Within EV93, C3H2F6O4S2 in P21 (at 2 GPa) (remark: doubtful) is found to have an effective mass of electrons of 4.38 m₀. Ag4 Au4 Cu1 in I-42m was studied in PBEsol, where its calculated bandgap energy equals 0.00 eV. Ge1 Ni3 Pd1 Ru2 Si2 in Ama2 was studied in r²SCAN, where its density of states N(E) averaged over approximately EF ± 0.4 eV equals 0.573 states/eV per atom and its relative energy taking the Amm2 atomic ordering with 67% unlike-species pairs as zero equals -0.995 meV atom⁻¹. Within optB86b-vdW, Al2 S3 Te2 in C2/m is found to have a calculated bandgap energy of 0.82 eV. AgCu8 in C2/m was studied in r²SCAN, where its ΔE relative to I4/mmm equals 4.99 meV atom⁻¹. Cd2 Ge1 Se4 in Fmm2 was studied in r²SCAN, where its calculated density equals 5.056 g/cm3 and its average nearest-neighbour interatomic distance equals 2.452 Å. Sc3InSe3S3 in R3 was studied in HSE06, where its cell length a equals 6.635 Å, its unit cell dimension c equals 18.08 Å, its calculated density equals 4.211 g/cm3 and its average nearest-neighbour interatomic distance equals 2.617 Å. Within PET-OMat-S (machine-learned potential), B1 La1 Pt3 in P4mm is found to have an E_form of -0.89 eV per atom.